Simulation summary

Task: estimate the r²SCAN+U result for BaMnF4 (space group Cmc21).
Answer: modulus of rigidity 24 GPa and modulus of elasticity in tension 62 GPa

Task: estimate the r²SCAN+U result for Al2Ni4O25Ti9 (space group P21/m).
Answer: volumetric mass density 4.19 g/cm³ and energy above the convex hull of competing phases 33 meV per atom

Q: What does DFT-PBEsol give for Na9O7P (space group P-4m2)?
A: The theoretical VBM–CBM gap is 0.9 eV.

Task: estimate the r²SCAN+rVV10 result for the (102) surface of AcCdAsSe (space group Pmmn).
Answer: surface energy per unit area 0.7 J/m²

Task: estimate the r²SCAN+rVV10 result for La3AlC (space group Pm-3m).
Answer: formation energy from the elements -0.3 eV atom⁻¹

Q: What does DFT-r2SCAN give for Ga2Ge2O7 (space group C2/c)?
A: The modulus of rigidity is 55 GPa and the modulus of elasticity in tension is 141 GPa.

Task: estimate the r²SCAN+U result for AlLa2MoO6 (space group P21/c).
Answer: modulus of rigidity 82 GPa and modulus of elasticity in tension 214 GPa

Task: estimate the DFT-r2SCAN result for Mg3Te2I2 (space group P-3m1).
Answer: volumetric mass density 4.51 g/cm³, energy above the convex hull of competing phases 35 meV per atom and crystal binding energy relative to isolated atoms 2.84 eV atom⁻¹

Q: What does HSE06+D3 give for GePH (space group R3m)?
A: The formation energy from the elements is 0.1 eV atom⁻¹.

Q: What does DFT-r2SCAN give for La2NbO6V (space group P21/c)?
A: The modulus of rigidity is 65 GPa and the modulus of elasticity in tension is 173 GPa.

Q: What does DFT-r2SCAN give for a (001)-oriented BeCuGa4Ir6 surface (space group P4mm)?
A: The surface energy per unit area is 2.1 J/m².

Q: What does DFT-r2SCAN give for a (11-26)-oriented CoFe3Ti4 surface (space group R-3m)?
A: The electron work function is 3.6 eV.

Task: estimate the DFT-r2SCAN result for FGeHNa2O12Te3 (space group Cm).
Answer: volume per atom 12 Å³/atom

Task: estimate the DFT-HSE06 result for Al2MgPt2 (space group P-3m1).
Answer: formation energy from the elements -1.0 eV atom⁻¹

Task: estimate the DFT-r2SCAN result for As15Ga15MnSe (space group Cm).
Answer: theoretical VBM–CBM gap 0.0 eV

Task: estimate the DFT-r2SCAN result for ThPa3V5Si3O28 (space group P1) (element: O).
Answer: E_f(V_O) at the surface 3.49 eV

Q: What does DFT-r2SCAN give for AgAl6O9 (space group P2/m)?
A: The volume per atom is 11 Å³/atom.

Task: estimate the DFT-HSE06 result for Ga2S2Si (space group R3m).
Answer: theoretical VBM–CBM gap 1.7 eV

Q: What does DFT-HSE06 give for ordered Hg0.75Zn0.25Se (space group I-42m)?
A: The formation energy from the elements is -0.5 eV atom⁻¹.

Task: estimate the r²SCAN+U+rVV10 result for copper(II) nitrate (space group P41212).
Answer: theoretical minimum direct band gap 2.56 eV

Q: What does r²SCAN+rVV10 give for B9Mg2N9Na4Se16Sn6 (space group P3m1)?
A: The volume per atom is 19 Å³/atom.

Task: estimate the r²SCAN+rVV10 result for Se2Si3TeTi3 (space group Cmm2).
Answer: formation energy from the elements -0.9 eV atom⁻¹

Q: What does DFT-r2SCAN give for Ge10Si9W10 (space group C2/m) (spin polarisation off)?
A: The volume per atom is 15 Å³/atom.

Q: What does r²SCAN+rVV10 give for the (111) surface plane of realgar (tetraarsenic tetrasulfide) (space group P21/c)?
A: The surface energy per unit area is 0.2 J/m².